Calculated properties

Crystal  Symmetry  Method  Crystallographic density D_x [g/cc]  Signed distance to the hull of all other phases (positive above) [meV atom⁻¹]  E_coh per atom [eV atom⁻¹]
Sn7PbSr8K8HCl38F  P1  r2SCAN+rVV10  3.38  33  3.75